Calculated properties

Compound & Symmetry & Case & Functional & Remark & Result \\
\hline
amorphous InGaZnO_x (In/Ga/Zn molar ratio 1/1/4) & - & O atom (neighbours Zn at 1.97 Å (which has 3 O), Zn at 1.99 Å (4 O), In at 2.12 Å (6 O), Zn at 2.15 Å (4 O); H at 2.24 Å; 2.04 Å from the defect) at an O vacancy holding one H (charge -1; as H on metal; the missing O was bonded to 4 Zn; nearest metals Zn at 1.5 Å, Zn at 1.7 Å, In at 2.1 Å, Zn at 2.7 Å and Zn at 3.3 Å) & LAK ΔSCF on r2SCAN geometries & not checked against measurements; a learned potential made the glass; it may ionize in a larger cell; metals trap two of the electrons, and in HSE06 such forms are almost never as stable as charge +1; without the cell's charged background, about 0.2 eV higher per unit of positive charge & O 1s binding energy relative to the average for oxygen in the defect-free film -0.90 eV \\
Rh & No. 225 & unsupported 0.67-nm-thick nanosheet with (110) faces, made, 5 atomic layers thick, top surface covered by an ordered nitrogen overlayer at 9.8 atoms nm⁻² & DFT-r2SCAN & not checked against measurements; magnetic here, unlike the bulk, perhaps spuriously & adsorption energy per N atom relative to ½ N$_2$ (negative = bound, no ZPE) -0.05 eV \\
CaNiN & No. 131 & - & DFT-r2SCAN & not checked against measurements & squared Drude plasma frequency (ħω_p)² along a 24.4 eV²; square of the intraband plasma energy along the c axis 0.671 eV² \\
the transition state of the gas-phase ligand exchange AlH(CH3)2 + SiH2Cl2 → AlH(CH3)Cl + SiH2ClCH3 & - & singlet path & ωB97X-D3(BJ) & - & r_Si–C (forming bond) 2.13 Å; Mayer bond order (MBO) of the Si–C bond being formed 0.69 \\
Al-terminated θ-CuAl2(101) with a flat, clean surface & - & cleavage plane chosen to leave the surface layer 0.34 Å above the adjacent (Cu) layer, primitive (1×1) cell & PBEsol + Boltzmann transport & the same calculation in r2SCAN missed its lab check on pure metals & surface diffuseness 1 − p (0 = fully specular) 0.959; excess resistivity × film thickness per surface, thick-film limit, mean over current directions 13.93 μΩ cm nm; thickness-normalized surface resistivity contribution, Δρ·t per surface, thick film, [010] current direction 14.37 μΩ cm nm; thickness-normalized surface resistivity contribution, Δρ·t per surface, thick film, [10-1] current direction 13.50 μΩ cm nm; fraction of drift momentum lost in electron scattering, 1 - p, before relaxation (0 if specular) 0.983; thickness-normalized surface resistivity contribution, Δρ·t per surface, thick film, hypothetical perfectly diffuse surface 14.53 μΩ cm nm \\
gas-phase dissociative electron attachment e⁻ + PHMe2 → PMe2⁻ + H & - & - & PBE0-D3(BJ)//ωB97X-D3(BJ) & not checked against measurements & thermochemical onset at 0 K 2.76 eV \\
the gas-phase dissociation Ru(chd)(CO)2 → Ru(CO)2 + chd & - & chd: 1,3-cyclohexadiene & ωB97M-V//ωB97X-D3(BJ) & not checked against measurements & bond strength (BDE, 0 K) 2.69 eV \\
the reaction Al(C2H5)2(Cp)* → Al(C2H5)2* + (Cp)* on Al-terminated Al3Ti(110) & - & - & RPBE//rev-vdW-DF2 & this method puts whole depositions too far uphill & Δ$_r$E for separately adsorbed species -0.66 eV \\
Ti & P63/mmc & randomly placed Si atoms on Ti sites, 12.0 per 100 lattice sites & DFT-PBEsol & - & density 4.70 g cm⁻³; volume change relative to the perfect crystal with the same number of lattice sites (uncertainty at least 0.5 percentage points) -4.0 % \\
pristine am-InGaZnO$_4$ surface & - & surface In atom (bonded to 4 O, and to Cl of the adsorbate; 1.2 Å below the adsorbate-free surface's top heavy atom) beside intact adsorbed TiCl4, surface coverage 0.86 nm⁻² & r2SCAN+rVV10 & one small patch, and a learned potential made the glass & minimum In–O bond length 1.97 Å; distance from In to its farthest bonded O neighbor 2.31 Å; d(In–Cl_ads) 2.54 Å \\
OH-terminated amorphous Al$_2$O$_3$ (7.2 OH nm⁻²) & - & MoOCl4 adsorbed on a full inhibitor layer of ethanol (bound by EtOH + OH* → C2H5O* + H2O; 5.4 per nm²), lateral cell area: 1.11 nm² & r2SCAN+rVV10 & one patch of a glass that a learned potential made; the slab has a lower form & d$_{min}$(Cl_molecule–H_inhibitor) 2.84 Å; z(Mo, precursor) − z(top heavy atom, undisturbed layer) 0.8 Å; q$_{Bader}$ of the adsorbed molecule -0.23 e \\
Al & No. 225 & substitutional Y solute on the Al site at a coherent (111) twin boundary & r2SCAN (VASP) & this method missed its lab check; the reference site may not be converged; no larger than its uncertainty & Δγ per 1% of sites (dilute random solution estimate) -4.9 mJ/m² \\
Al at the Σ9 (221)[1-10] symmetric tilt grain boundary in fcc Ir & - & substituting for Ir, 4.51 solute atoms per nm² & DFT-r2SCAN & - & minimum Al–Ir separation 2.59 Å; shortest Al-Al contact 2.72 Å; aluminum solute charge by Bader partitioning 2.26 e; extra boundary-normal displacement of the grains compared with the clean boundary (positive = expansion) -0.03 Å \\
a 3-layer stack of MoSe2 in AbA CaC AcA stacking & - & sites lettered from the bottom, anions in capitals & rev-vdW-DF2 with spin-orbit coupling & not checked against measurements & E$_{VBM}$(Γ) − E$_{vac}$ (top side) -5.246 eV; contribution of layer 1 from the bottom to the valence band maximum 27 %; contribution of layer 2 from the bottom to the valence band maximum 58 %; contribution of layer 3 from the bottom to the valence band maximum 16 %; CBM at 0.56 of Γ→K vs. vacuum (top surface) -4.259 eV; layer-projected weight of the conduction band minimum (CBM) on layer 1 from the bottom 18 % \\
wurtzite Al0.75Sc0.25N with Ge on 18.8% of the cation sites and compensating vacancies on 6.25% of the cation sites & - & stress-free, one quasi-random Al24Sc12Ge9N48 cell, uniform polarization reversal through the layered hexagonal structure & r2SCAN+rVV10 & - & mean anion displacement between the two polarization states, relative to the cations 1.021 Å; effective charge of an anion over its travel -3.05 e \\
RuO$_3$* dissociation to RuO$_2$* + O* on Si/Ru(0001) with 15.7 Si atoms/nm² & - & simulation cell of 1.02 nm² in the surface plane & harmonic transition-state theory on optB88-vdW//rev-vdW-DF2 & the same calculation in rev-vdW-DF2 missed its lab check on clean surfaces' barriers; the surface itself rearranges; an adsorbed state may be short-lived; the barrier may be far too high, as the path may not begin at the reactant's lowest pose; the layer is metastable; only an estimate, as no saddle converged & log10 of the forward rate constant in s⁻¹ at 200 °C 7.0; log10 of the forward rate constant in s⁻¹ at 300 °C 8.1; log10 of the forward rate constant in s⁻¹ at 400 °C 8.9 \\
anatase TiO$_2$:Hf (4 Hf_Ti per 8 f.u.) & - & single SQS, zero stress, space group P21, ideal anatase axes with a ≤ b, single domain at 0 K and constant strain & DFT (LDA) & the same calculation in r2SCAN+rVV10 missed its lab check; seems to include a switch that may be irreversible; the cell is polar, so this may be a frozen ferroelectric's response & large-signal ε$_r$ (E ∥ b, ±1 MV/cm) 73.9; polarisation response to a 1 MV/cm field along b, in the less polarisable sense 4.49 μC/cm²; stored energy density ∫E dP from 0 to 1 MV/cm along b, on the stiffer side of the P–E curve 1.85 J/cm³; induced polarisation along the b axis at 1 MV/cm (softer polarity) 8.42 μC/cm²; charged energy density for a b-axis field of 1 MV/cm with the dielectrically softer polarity 2.10 J/cm³ \\
beta-Ga2O3 & C2/m & F on O's site next to a vacancy of Ga, charge 0, spin 1, on the Ga site with 4 O at a mean 1.84 Å and the O site with 3 Ga at a mean 1.91 Å, about C1 symmetry, nucleus: Ga with 4 O at 1.83 to 1.87 Å, 3.53 Å from the atom with the most spin & r2SCAN on HSE06 geometries & - & ⁶⁹Ga quadrupolar coupling constant C$_Q$ -21.1 MHz; spin density integrated over the atom's Voronoi cell -0.005 electrons \\
0.5 ML O(3-fold hollow)/Mo(110)-(2×1) & - & Al atom (bonded to O and 2 C, and to O of the surface) of intact adsorbed AlMe2(OiPr), surface coverage 0.89 nm⁻² & r2SCAN+rVV10 & at best metastable, as a reacted form is lower & aluminum–oxygen bond length 1.91 Å; minimum Al–C bond length 1.95 Å; distance from Al to its farthest bonded C neighbor 1.97 Å; adsorbate–surface Al–O bond length 1.85 Å; height above the topmost non-hydrogen atom of the adsorbate-free surface 1.7 Å \\
the aqueous cleavage of the Al-F bond of AlF2(H2O)3-F by F⁻ & - & 3 further explicit waters, etchant at 1 mol/L, a path on which the metal first binds the new group & ωB97M-V/SMD//B3LYP-D4 & this method missed its lab check & Gibbs free energy of association of the separated reactants into the reactant complex at 25 °C -4.8 kJ mol⁻¹; free energy of the Al–F bond-forming transition state TS1 relative to the isolated reactants at 25 °C 24.0 kJ mol⁻¹; G$_{rel}$ of the intermediate after coordination of a new non-water ligand to the metal and before bond cleavage (25 °C, reference: separated reactants) -22.4 kJ mol⁻¹; Gibbs free energy change ΔG on going from the separated reactants to the second TS (Al–F scission) at 25 °C 23.3 kJ mol⁻¹; ΔG of the product complex vs. separated reactants (25 °C) -3.6 kJ mol⁻¹ \\
clean RuAl(110) surface & - & C atom (bonded to H and 2 C, and to Ru of the surface) of intact adsorbed NiCp2, surface coverage 1.00 nm⁻² & r2SCAN ΔSCF on r2SCAN+rVV10 geometries & its lab check passed, but had no case like this; partly dissociated, with a bond stretched by over 18% & C 1s core-level binding energy (CLBE, Fermi-level reference, aligned to one measured peak) 283.91 eV \\
SiF$_2$I adsorbed on Si-terminated MnP-type RhSi(011) (axes b < a < c) & - & - & rev-vdW-DF2 & this method missed its lab check; some starts fell apart, so it may be short-lived & formation energy w.r.t. HF(g) + SiH$_4$(g) + HI(g) + H$_2$(g) -4.56 eV \\
amorphous SiO$_2$ with a surface OH concentration of 4.1 per nm² & - & reaction O-H* + O-HfCl3* → (O)2HfCl2* + HCl (later ligand exchange; following O-H* + HfCl4 → O-HfCl3* + HCl; the grafted Hf is bonded to one O and one OH of the surface), 1.45 nm² slab cell & transition-state theory on ωB97M-V//r2SCAN+rVV10 & r2SCAN+rVV10 missed its lab check on barriers; a higher saddle may lie on the way; one patch of a glass that a learned potential made; the products lie above the transition state & log10 of k in 1/s for the activated step at a temperature of 100 °C 7.3; log10 of k in 1/s for the activated step at a temperature of 200 °C 8.7; log10 of k in 1/s for the activated step at a temperature of 300 °C 9.6; log10 of k in 1/s for the activated step at a temperature of 400 °C 10.3 \\
amorphous InGa$_3$Zn$_2$O$_8$ with an amorphous Al$_2$O$_3$ overlayer & - & O atom (bonded to 1 H at 0.96 Å, 1 Al at 1.88 Å and 1 Ga at 1.97 Å; bonded to the added H; 0.4 Å into the amorphous Al2O3 from the interface) at an O vacancy with added 2 H (charge +2; 0.9 Å into the amorphous InGa3Zn2O8 from the interface) in a stack & PBEsol ΔSCF on HSE06 geometries & atoms' shifts narrowly missed their lab check; one small model of the interface; includes a wider rearrangement of the stack; includes this model's interface dipole & E$_B$ − ⟨E$_B$⟩ for O 1s (average taken inside the amorphous InGa$_3$Zn$_2$O$_8$ without the defect) 0.78 eV; ΔE$_{init}$(O 1s) relative to the mean binding energy inside defect-free a-InGa$_3$Zn$_2$O$_8$ -0.40 eV; core-hole relaxation contribution to the O 1s chemical shift vs. the defect-free a-InGa$_3$Zn$_2$O$_8$ interior average 1.18 eV \\
electron-attachment-induced CO loss from gas-phase Co(CO)$_4$ giving Co(CO)$_3$⁻ & - & - & ωB97M-V//ωB97X-D3(BJ) & not checked against measurements; the double hybrid and the other functionals disagree & thermochemical onset at 0 K -0.20 eV \\
β-Si$_3$N$_4$ & - & B$_{Si}$-V$_{N}$ complex, charge +1, spin 1/2, on the N site with 3 Si at a mean 1.73 Å, about Cs symmetry, nucleus: Si with 4 N at 1.72 to 1.75 Å, 2.98 Å from the atom with the most spin, mean of 2 alike & DD-PBE0 on HSE06 geometries & this charge is never the stable one & spin density integrated over the atom's Voronoi cell 0.004 electrons \\
SrIn$_3$ & No. 194 & r2SCAN-relaxed structure & r2SCAN + Boltzmann transport with a constant mean free path & this method missed its lab check & ordinary R$_H$ (B ∥ a, B → 0, 295 K) 1.98 ×10⁻¹⁰ m³/C; initial slope dρ_H/dB of the ordinary Hall resistivity at 295 K for B ∥ c (negative if electron-like) 7.57 ×10⁻¹⁰ m³/C; ordinary R$_H$ at 295 K (low-field limit, directional average, negative if electron-like) 3.84 ×10⁻¹⁰ m³/C \\
gaseous HfCl2(NH3) & - & name: amminedichlorohafnium & B2GP-PLYP-D3(BJ)//ωB97X-D3(BJ) & - & ΔE$_{elec}$(triplet − singlet) 0.22 eV \\
B at the Ir/TiN coincidence phase boundary with (111) planes facing each other and Ti-terminated TiN & - & areal solute density 1/1.02 nm⁻², commensurate 16:13 surface cells, θ = 13.9°, ε(TiN) = 0.8%, 0.8% & DFT-PBEsol & the same calculation in r2SCAN missed its lab check; an idealized interface, with no sites tried inside the TiN; the conductor would break within itself first & solute-induced change in the work of separation per solute atom in the Rice-Wang model, solute on the TiN side after fracture (negative = embrittling) 0.83 eV \\
AlN(0001) with three NH$_2$ and one NH$_3$ per four surface Al atoms & - & reaction N-H* + HfCp(OMe)3 → N-Hf(C5H5)(OMe)2* + MeOH (HfCp(OMe)3 = (cyclopentadienyl)trimethoxohafnium), A = 1.00 nm², P = 10 Pa & transition-state theory on ωB97M-V//r2SCAN+rVV10 & r2SCAN+rVV10 missed its lab check on sticking probabilities; a lower path may exist; the polar slab has an unscreened field & Arrhenius activation energy at 250 °C, relative to the adsorbed state 1.22 eV; log10 of the first-order rate constant for reaction of the adsorbed species, in s⁻¹, at 250 °C -0.6; log10 of the rate constant of the reverse reaction in s⁻¹ at 250 °C 5.4; log10 of the reactive sticking coefficient at 250 °C -13.7 \\
Cl-loss channel forming SbHCl⁻ in DEA to gaseous SbHCl$_2$ & - & - & r2SCAN-D4//ωB97X-D3(BJ) & not checked against measurements & thermochemical onset at 0 K 1.76 eV \\
reaction MoF5* + SiCl3* → MoF4* + SiCl3F* on Si-terminated hexagonal MoSi2(10-11) & - & - & RPBE//rev-vdW-DF2 & the surface itself rearranges; further bonds break past the saddle & energy barrier measured from the isolated adsorbed reactants 1.32 eV \\